hexagonal FeSn(0001) on top of hexagonal GaN(101̄0) / r2SCAN+rVV10 (remark: this method failed a lab check: work of separation) / interface separation energy 2.09 J m⁻²
rhombohedral MoS₂(0001) on top of monoclinic As₂S₃(010) / r2SCAN+rVV10 / interface separation energy 0.28 J m⁻² / d_min (film–substrate) 3.16 Å / interface dipole 0.04 eV
hexagonal CdS(101̄0) on top of rhombohedral CdCN₂(011̄2) / r2SCAN+rVV10 / interface separation energy 0.51 J m⁻² / d_min (film–substrate) 2.36 Å / interface dipole 0.78 eV
N-terminated TaN(101̄2) (tungsten carbide structure) covered by CuPd(110) / r2SCAN+rVV10 / work of interfacial separation per unit area 2.10 J m⁻² / adhesion work (no more than twice the surface energy of the metal) 2.10 J m⁻² / contact angle 86 deg / interface distance d_int 1.71 Å
cubic SmRh(110) on top of rhombohedral Ga₇Te₁₀(011̄2) / r2SCAN+rVV10 (remark: this method failed a lab check: work of separation) / interface separation energy 1.84 J m⁻²
C2/m BiSe2(100) on I41/a BaWO4(001) / r2SCAN+rVV10 / interface separation energy 0.40 J m⁻² / d_min (film–substrate) 2.46 Å / interface dipole 0.70 eV
P63/mmc V2AlC(0001) on I4/m XeIF7(112) / r2SCAN+rVV10 (remark: this method failed a lab check: work of separation) / interface separation energy 5.30 J m⁻²
Ag(111) on TaN(11−20) (ε-TaN structure) / r2SCAN+rVV10 / work of interfacial separation per unit area 1.26 J m⁻² / adhesion work (no more than twice the surface energy of the metal) 1.26 J m⁻² / contact angle 89 deg / interface distance d_int 2.23 Å
orthorhombic Mo₂C(101) on top of rhombohedral RbHoO₂(0001) / r2SCAN+rVV10 (remark: this method failed a lab check: work of separation) / interface separation energy 0.43 J m⁻²
tetragonal HgCdTe₂(100) [zincblende (110)] on top of orthorhombic Ag₂BaSnS₄(001) / r2SCAN+rVV10 / interface separation energy 0.33 J m⁻² / d_min (film–substrate) 2.69 Å / interface dipole -0.04 eV
cubic InP(110) on top of tetragonal ZnSnAs₂(110) / r2SCAN+rVV10 / interface separation work (W_sep) 1.63 J m⁻² / closest approach of atoms across the junction 2.33 Å / interface dipole -0.05 eV
Pbcn FeAl3Si2(001) on Fd-3m YRh2(100) / r2SCAN+rVV10 / interface separation energy 4.46 J m⁻² / d_min (film–substrate) 2.32 Å / contact potential 0.86 eV
monoclinic TiS₃(001) on top of cubic KI(100) / r2SCAN+rVV10 / interface separation energy 0.23 J m⁻² / d_min (film–substrate) 3.45 Å / interface dipole 0.10 eV
hexagonal Re(0001) on top of tetragonal NbIr(101) / r2SCAN+rVV10 / interface separation energy 5.50 J m⁻² / d_min (film–substrate) 2.70 Å / contact potential 0.55 eV
hexagonal Tm(0001) on top of cubic AuZn(110) / r2SCAN+rVV10 / interface separation energy 3.24 J m⁻² / d_min (film–substrate) 2.82 Å / contact potential -1.58 eV
hexagonal Ti(0001) on top of trigonal Pr₂O₃(0001) / r2SCAN+rVV10 (remark: this method failed a lab check: work of separation) / interface separation energy 2.33 J m⁻²
NbN(001) (rock salt structure) covered by Ru(0001) / r2SCAN+rVV10 / work of interfacial separation per unit area 3.44 J m⁻² / adhesion work (no more than twice the surface energy of the metal) 3.44 J m⁻² / contact angle 87 deg / interface distance d_int 2.17 Å
cubic NbN(100) on top of tetragonal K₂MgH₄(001) / r2SCAN+rVV10 (remark: this method failed a lab check: work of separation) / interface separation energy 0.48 J m⁻²
tetragonal Ni₂B(211) on top of tetragonal ZrS(001) / r2SCAN+rVV10 / interface separation energy 1.92 J m⁻² / d_min (film–substrate) 2.18 Å / contact potential 1.93 eV
monoclinic ZnV₂O₆(001) on top of orthorhombic CrSBr(001) / r2SCAN+rVV10 / interface separation energy 0.27 J m⁻² / d_min (film–substrate) 3.23 Å / interface dipole 0.15 eV
tetragonal Mo₂N(101) on top of cubic Mg₂Ge(110) / r2SCAN+rVV10 (remark: this method failed a lab check: work of separation) / interface separation energy 3.03 J m⁻²
cubic TiRu(100) on top of cubic NdS(100) / r2SCAN+rVV10 / interface separation energy 2.35 J m⁻² / d_min (film–substrate) 2.40 Å / contact potential 1.65 eV
monoclinic HfSe₃(001) on top of cubic Si(110) / r2SCAN+rVV10 / interface separation energy 1.73 J m⁻² / d_min (film–substrate) 2.24 Å / interface dipole -0.01 eV
R-3m PtCoO2(0001) on Pm-3m NdZn(110) / r2SCAN+rVV10 / interface separation energy 5.32 J m⁻² / d_min (film–substrate) 2.47 Å / contact potential 1.75 eV
hexagonal AuSn(0001) on top of rhombohedral PtCoO₂(0001) / r2SCAN+rVV10 / interface separation energy 3.80 J m⁻² / d_min (film–substrate) 2.54 Å / contact potential -0.91 eV
P-4m2 CdZnTe2(112) [zincblende (110)] on F-43m AlSb(110) / r2SCAN+rVV10 / interface separation work (W_sep) 1.14 J m⁻² / closest approach of atoms across the junction 2.61 Å / interface dipole -0.10 eV
I-42d CuAlS2(110) on C2/m As2Te3(201) / r2SCAN+rVV10 / interface separation energy 0.27 J m⁻² / d_min (film–substrate) 2.70 Å / interface dipole 1.08 eV
hexagonal BN(0001) on top of monoclinic HfSe₃(001) / r2SCAN+rVV10 / interface separation energy 0.32 J m⁻² / d_min (film–substrate) 3.47 Å / interface dipole -0.14 eV
cubic ZrN(100) on top of hexagonal BeO(112̄0) / r2SCAN+rVV10 (remark: this method failed a lab check: work of separation) / interface separation energy 2.53 J m⁻²
orthorhombic InS(010) on top of orthorhombic TlI(010) / r2SCAN+rVV10 / interface separation energy 0.31 J m⁻² / d_min (film–substrate) 2.93 Å / interface dipole 1.25 eV
cubic Ca₃SnO(110) on top of cubic MgSe(100) / r2SCAN+rVV10 / interface separation energy 0.68 J m⁻² / d_min (film–substrate) 2.78 Å / interface dipole -0.33 eV
rhombohedral Bi₂Te₃(0001) on top of orthorhombic Cu₃PSe₄(010) / r2SCAN+rVV10 / interface separation energy 0.28 J m⁻² / d_min (film–substrate) 3.53 Å / interface dipole 0.00 eV